First-principles data

At the r²SCAN level, CNb2Sb MAX phase shows a density of states within about 0.2 eV of the Fermi level of 0.511 states/eV per atom, a shear modulus (Hill average) of 81.96 GPa, a Young's modulus (Hill average) of 213.2 GPa, an elastic constant C11 of 253.6 GPa, an elastic constant C12 of 114.4 GPa and an elastic constant C13 of 148.1 GPa.

According to DFT-LDA, S3Si (P2_1/m, No. 11) (pressure: 1.5 GPa) has a density of states within about 0.2 eV of the Fermi level of 0.278 states/eV per atom.

At the DFT-LDA level, 1T-MoS2 (pressure: 1 GPa) shows a density of states within about 0.2 eV of the Fermi level of 0.424 states/eV per atom and a mean Fermi velocity of 3.890 10⁵ m/s.

At the r²SCAN-L level, CrFe2Al (F-43m) shows a density of states within about 0.2 eV of the Fermi level of 1.002 states/eV per atom, a mean Fermi velocity of 1.357 10⁵ m/s, a spin polarisation near the Fermi level of 53.14 % and a largest spin moment on one atom of 2.488 μB.

At the HSE level, Al5Ni4Ti (P4/mmm, No. 123) (+1% equibiaxial strain in (001)) shows a density of states within about 0.2 eV of the Fermi level of 0.286 states/eV per atom.

At the DFT-LDA level, HgCu8 (I4/mmm) shows a density of states within about 0.2 eV of the Fermi level of 0.301 states/eV per atom.

At the GGA-PBEsol level, Mo2NZn (P6_3/mmc, No. 194) shows a density of states within about 0.2 eV of the Fermi level of 0.414 states/eV per atom, a shear modulus (Hill average) of 79.75 GPa, a Young's modulus (Hill average) of 215.0 GPa, an elastic constant C11 of 307.1 GPa, an elastic constant C12 of 227.6 GPa and an elastic constant C13 of 164.9 GPa.

At the DFT-LDA level, Z phase (CrNNb) (+1.6% equibiaxial strain in (100)) shows a density of states within about 0.2 eV of the Fermi level of 0.376 states/eV per atom.

According to GGA-PBEsol, Ga5N4P (I-4m2, No. 119) has a density of states within about 0.2 eV of the Fermi level of 0.050 states/eV per atom.

At the HSE level, BiSb3Ti2 (Fmm2, No. 42) (+0.5% equibiaxial strain in (001)) shows a density of states within about 0.2 eV of the Fermi level of 0.190 states/eV per atom.

According to GGA-PBEsol, AsMoSbTa (Imm2, No. 44) has a density of states within about 0.2 eV of the Fermi level of 0.427 states/eV per atom and a mean Fermi velocity of 4.001 10⁵ m/s.

According to SCAN, VMoPtNi (Pmmm) has a density of states within about 0.2 eV of the Fermi level of 0.838 states/eV per atom and a mean Fermi velocity of 3.219 10⁵ m/s.

At the r²SCAN+SOC level, CuGa3Y2Zn4 (P-4m2, No. 115) (+1% equibiaxial strain in (100)) shows a density of states within about 0.2 eV of the Fermi level of 0.321 states/eV per atom, an energy relative to the unstrained cell of 2.027 meV/atom and a mean in-plane stress, positive in tension of 1.786 GPa.

At the r²SCAN level, Ag3AuLa4 (P4/mmm, No. 123) (pressure: 2 GPa) shows a density of states within about 0.2 eV of the Fermi level of 0.893 states/eV per atom.

At the HSE level, La2W2C3 (C2/m) shows a density of states within about 0.2 eV of the Fermi level of 0.238 states/eV per atom.

According to HSE, CNTi3V (Amm2, No. 38) has a density of states within about 0.2 eV of the Fermi level of 0.333 states/eV per atom.

At the GGA-PBEsol level, Ca2HfMoO6 (Fm-3m) shows a density of states within about 0.2 eV of the Fermi level of 0.402 states/eV per atom.

According to r²SCAN, Ta2FeCu (P4/mmm) has a density of states within about 0.2 eV of the Fermi level of 0.702 states/eV per atom, a mean Fermi velocity of 2.877 10⁵ m/s, a spin polarisation near the Fermi level of 36.85 %, a shear modulus (Hill average) of 51.70 GPa, a Young's modulus (Hill average) of 143.3 GPa and an elastic constant C11 of 261.5 GPa.

At the r²SCAN level, Al4Cu2Ti3 (C2/m, No. 12) shows a density of states within about 0.2 eV of the Fermi level of 0.549 states/eV per atom.

At the TPSS level, Pt3Te2 (R32, No. 155) (+1.5% equibiaxial strain in (11-20)) shows a density of states within about 0.2 eV of the Fermi level of 0.318 states/eV per atom.

At the WC level, HfNbSbZr (I4/mmm, No. 139) shows a density of states within about 0.2 eV of the Fermi level of 0.642 states/eV per atom.

At the GGA-PBEsol level, Fe7Mn (I4/mmm, No. 139) (sheared by +5.4% between the [100] and [001] axes) shows a density of states within about 0.2 eV of the Fermi level of 0.999 states/eV per atom, a spin polarisation near the Fermi level of 42.62 %, a largest spin moment on one atom of 2.253 μB, an energy relative to the unstrained cell of 14.39 meV/atom and a shear stress of 7.868 GPa.

According to MS-PBEl, MgN5Sn4 (Immm, No. 71) has a density of states within about 0.2 eV of the Fermi level of 0.160 states/eV per atom.

At the GGA-PBEsol level, PtB (I41/amd) shows a density of states within about 0.2 eV of the Fermi level of 0.512 states/eV per atom.

According to HISS, InAu2SnBi (C2/m) has a density of states within about 0.2 eV of the Fermi level of 0.314 states/eV per atom.

According to DFT-LDA, LaMnSi2Ti (I-4m2, No. 119) has a density of states within about 0.2 eV of the Fermi level of 0.567 states/eV per atom, a spin polarisation near the Fermi level of -42.26 %, a shear modulus (Hill average) of 54.20 GPa, a Young's modulus (Hill average) of 141.0 GPa, an elastic constant C11 of 149.0 GPa and an elastic constant C12 of 108.8 GPa.

According to GGA-PBEsol, Ca6Cd2N (Fm-3m, No. 225) (+1% equibiaxial strain in (111)) has a density of states within about 0.2 eV of the Fermi level of 0.837 states/eV per atom, an energy relative to the unstrained cell of 1.190 meV/atom and a mean in-plane stress, positive in tension of 0.692 GPa.

At the OFR2 level, L12 InPt3 (uniaxial strain ∥ [110]: -1.6%) shows a density of states within about 0.2 eV of the Fermi level of 0.734 states/eV per atom, a mean Fermi velocity of 4.047 10⁵ m/s, an energy relative to the unstrained cell of 2.864 meV/atom and a uniaxial stress, positive in tension of -3.808 GPa.

At the r²SCAN+rVV10 level, HfZrS3Te (P3m1) shows a density of states within about 0.2 eV of the Fermi level of 0.237 states/eV per atom.

According to DFT-LDA, Co4Fe4NiPt (Amm2, No. 38) (pressure: 10 GPa) has a density of states within about 0.2 eV of the Fermi level of 1.460 states/eV per atom, a spin polarisation near the Fermi level of 9.75 % and a largest spin moment on one atom of 2.422 μB.

At the r²SCAN level, MnSn (C2/m, No. 12) shows a density of states within about 0.2 eV of the Fermi level of 0.644 states/eV per atom, a spin polarisation near the Fermi level of -41.03 %, a shear modulus (Hill average) of 39.48 GPa, a Young's modulus (Hill average) of 93.81 GPa, a largest spin moment on one atom of 3.780 μB and a Poisson's ratio (Hill average) of 0.188.

At the r²SCAN level, TaV2C2 (R-3m) (+0.8% biaxial strain in the (11-20) plane) shows a density of states within about 0.2 eV of the Fermi level of 0.512 states/eV per atom, an energy relative to the unstrained cell of 2.356 meV/atom and a mean in-plane stress, positive in tension of 4.269 GPa.